First-principles data

| formula | space group | system | theory | remark | result | measured |
|---|---|---|---|---|---|---|
| TiSnSe₄ (titanium tin selenide) | #156 | neutral interstitial titanium, 24-atom supercell, referenced to the pure elements | rVV10 | doubtful | energy of formation -1.71 eV | - |
| 3R-MoSSe | - | - | rVV10 | doubtful: it includes the strain energy of another functional's geometry | E_f -0.77 eV atom⁻¹ | - |
| KAlTe₂ (potassium aluminum telluride) | #140 | - | DFT-r2SCAN | - | highest zone-center phonon frequency of the computed cell 343.4 cm⁻¹ | - |
| CdSb (cadmium antimonide) | #61 | (001) face, 13.1 Å thick film | DFT (LDA) | - | CBM depth below vacuum 4.26 eV | - |
| GeSb₂Se₄ | - | substitutional arsenic on the selenium site (next to 3 Ge) in a sheet, 1 out of 16 | DFT-PBEsol | doubtful | workfunction 5.18 eV | - |
| In₃Al₃P₃SbAs₂ | #6 | - | PET-OMat-S (machine-learned potential) | - | speed of sound (longitudinal, polycrystalline) 4.823 km/s; speed of sound (shear waves, polycrystal) 2.690 km/s; θD from the mean sound velocity 302.1 K | - |
| PdPb2 | I4/mcm | (101) surface, 11.3 Å film | DFT-PBEsol | doubtful | average DOS within approximately ±0.2 eV of the Fermi level 0.422 states/eV per atom | - |
| ZrVN2 | R-3m | (10-10) surface, 5.4 Å film | DFT-r2SCAN | - | workfunction 3.77 eV | - |
| B1 HfC | - | substitutional vanadium on the hafnium site, 1 out of 16 | DFT-PBE | - | average DOS within approximately ±0.4 eV of the Fermi level 0.189 states/eV per atom | - |
| intermetallic TiAl | - | (110) thin film, parent-cubic {100} orientation, thickness of about 8 Å, with replacement of the outermost aluminum by gallium | DFT-r2SCAN | - | net spin moment 0.40 Bohr magnetons per atom | - |
| ordered Si₀.₅Ge₀.₃₇₅Sn₀.₁₂₅ | #6 | - | PET-MAD-S 1.6 (machine-learned potential) | - | mean atomic volume 22.8 A^3/atom | - |
| ordered Hf₀.₅Zr₀.₅SiO₄ | #119 | - | SCAN | - | E_f -3.53 eV atom⁻¹ | - |
| layered hexagonal AlN | - | (101̄0) face, 8.6 Å thick film | HSE06@PBE | - | CBM depth below vacuum 2.70 eV | AlN (P63mc): electron affinity = 1.9 eV |
| SrAs₂O₆ | #162 | substitutional silicon on the arsenic site, 1 out of 6 | DFT-PBEsol | - | M_tot per cell 1 μ_B; highest spin moment of any atom 0.106 μ_B | - |
| BN | #216 | - | DFT-PBE | - | cell length a 3.622 angstrom; ρ 3.469 g/cm³; ⟨dNN⟩ 1.568 angstrom; minimum nearest-neighbour distance 1.568 angstrom | a = 3.615 Å (zincblende, 298 K), density = 3.47 g/cm³ (cubic, 298 K) |
| MoSTe | #156 | substitutional phosphorus on the tellurium site (site 3 of 4), 1 out of 12 | PBE+D3(BJ) | - | substitution energy 0.36 eV | - |
| CdBe₄S₃Se₂ | #160 | - | DFT-PBEsol | - | mean atomic volume 17.2 A^3/atom | - |
| t-ZrO₂ | - | (101) face, 14.7 Å thick film | DFT-HSE06 | - | IP 7.76 eV | - |
| MgTiB₄ (magnesium titanium boride) | #191 | (112̄0) face, 4.5 Å thick film | DFT (LDA) | - | workfunction 4.77 eV | - |
| ordered AlP₀.₅As₀.₅ | #156 | (112̄0) face, 11.8 Å thick film | PET-MAD-S 1.6 (machine-learned potential) | - | γ_surf 0.82 J/m² | - |
| Sn3S2Se4 | P3m1 | - | PBE+D3(BJ) | - | E_f -0.42 eV atom⁻¹ | - |
| ordered W₀.₅Mo₀.₅STe | #8 | - | PBE+D3(BJ) | - | reciprocal of the direction-averaged inverse hole effective mass 0.869 mₑ | - |
| B3N2P | Cm | - | MACE-MPA-0 (machine-learned potential) | doubtful | modulus of rigidity (Hill average) 41.73 GPa; Hill Young's modulus EH 108.5 GPa; polycrystalline Poisson's ratio ν (Hill average) 0.300; speed of sound (longitudinal, polycrystalline) 7.705 km/s; speed of sound (shear waves, polycrystal) 4.122 km/s; θD from the mean sound velocity 629.9 K | - |
| Al₅InP₄As₂ | #8 | - | MACE-MPA-0 (machine-learned potential) | - | E_f -0.50 eV atom⁻¹ | - |